First-principles data

According to PBEsol, the neutral In vacancy (next to 4 As) in InAlAsSb in P3m1, trigonal (36 atoms per supercell) (remark: doubtful) has a net spin moment of the cell of 0.484 μB and a largest spin moment on one atom of 0.056 μB.
According to PBEsol, a vanadium dopant on a Pt site (site 1 of 3) in a sheet of ordered PtS0.25Se1.75 (1 out of 8) has a net spin moment of the cell of 1 μB and a largest spin moment on one atom of 1.055 μB.
According to optB86b-vdW, La substituting for Zr in ZrO2 in Ccce (under +1.5% of biaxial strain in the (110) plane, 1 in 8) has a net spin moment of the cell of 1 μB and a largest spin moment on one atom of 0.082 μB.
According to PBE, a Co dopant on a Mn site in L12 MnNi3 (1 out of 8) has a net spin moment of the cell of 40.45 μB and a largest spin moment on one atom of 3.292 μB.